{"compound": "gallium arsenide", "system": "film with its surfaces parallel to the (110) planes, ~8 Å thick, outermost As replaced by Sb", "method": "r²SCAN", "theoretical smallest direct gap [eV]": 1.280}
{"compound": "ThPt2Si2", "space_group": "P4/nmm", "system": "neutral Th-on-Pt antisite (4-fold site), 30-atom cell, from the pure elements", "method": "GGA-PBEsol", "formation energy [eV]": 4.08}